Simulation summary

r²SCAN gives Pb3In3Mo2S4 (space group P3m1) a mass density of 7.50 g/cc, a formation energy ΔEcp relative to the most competing phases of 62 meV per atom, a cohesive energy per atom of 3.66 eV atom⁻¹ and an electronic DOS g(EF) of 0.31 per eV per atom.

phonons at Γ and the response to a field (r2SCAN) gives iron diarsenide (space group No. 58) a static dielectric constant used in AMSET of 35.2 and a polar phonon effective energy ħω_eff of 42 meV.

the Bethe-Salpeter equation for an X-ray absorption spectrum (on r2SCAN's bands) predicts that rocksaline MgMoN2 has a BSE absorption cross-section at the first N K-edge peak of 3.71 Mb.

r²SCAN gives L21 AgAuZn2 a mass density of 11.64 g/cc, a formation energy ΔEcp relative to the most competing phases of -4 meV per atom, a cohesive energy per atom of 2.45 eV atom⁻¹ and an electronic DOS g(EF) of 0.23 per eV per atom.

r2SCAN+rVV10 predicts that La2Ac4O6Te3 (space group No. 69) has a total magnetic moment per atom of 0.00 μB/atom.

r2SCAN+DMFT at 600 K with a fixed double counting, paramagnetic, with an assumed rate for phonons predicts that MnNi8 (space group No. 139) (double counting: fixed, bands: r2scan, kelvin: 600) has a DMFT resistivity at 600 K of 35 μΩ cm.

r²SCAN predicts that 2H-AuAlO2 has a calculated energy gap of 0.99 eV.

r2SCAN+rVV10 predicts that Sb(BO3)(TeO3) (space group No. 2) has a formation energy of -1.65 eV atom⁻¹.

r²SCAN predicts that a (010)-oriented surface of ScPtCd (space group No. 63) has a surface energy of 1.21 J/m².

r2SCAN+rVV10 gives Cd4TeSeS2 (space group I-42m) a mass density of 5.33 g/cc, a formation energy ΔEcp relative to the most competing phases of 24 meV per atom and a cohesive energy per atom of 2.76 eV atom⁻¹.

Boltzmann equation in PET-MAD, on a structure that the potential relaxed and DFT didn't, with Rh's mass set to 192.2 gives MgRhIrS4 (space group No. 74) (temperature: 300, mass of: Rh, mass: 192.2) an average lattice thermal conductivity at 300 K from the Boltzmann transport equation (machine-learned potential, mass of one element changed) of 18.59 W/(m·K), a κL along the highest-κL direction with one element's mass modified (BTE, MLIP, 300 K) of 19.24 W/(m·K), a smallest principal value of the MLIP-based BTE lattice thermal conductivity tensor at 300 K with the mass of one element artificially altered of 18.04 W/(m·K), a MLIP-BTE phonon thermal conductivity anisotropy factor (highest/lowest direction) at 300 K with one element's atomic mass modified of 1.07, an isotopically pure κ_lat at 300 K (orientational average, phonon BTE, machine-learned force field, mass substitution on one element) of 18.72 W/(m·K) and a phonon ⟨Γ/ω⟩ at 300 K (MLIP, BTE, modified mass for one element) of 0.53 %.

r²SCAN predicts that AuHgCd2 (space group No. 139) has a calculated energy gap of 0.00 eV.

a model fitted to full electron-phonon transport (PBEsol, on bands fitted to HSE06's, with spin-orbit coupling) gives CdBe3Se4 (space group Pmn21) (carriers: holes) a highest direction-averaged hole power factor (PF), modeled by a fit to full matrix elements of 7.4 μW/(cm K²).

r2SCAN+rVV10 gives TlBi (space group No. 187) a formation energy of 0.00 eV atom⁻¹.

r²SCAN gives ThWN3 (space group No. 221) a formation energy of -1.21 eV atom⁻¹.

HSE gives gadolinium oxybromide (space group No. 129) a calculated energy gap of 5.56 eV.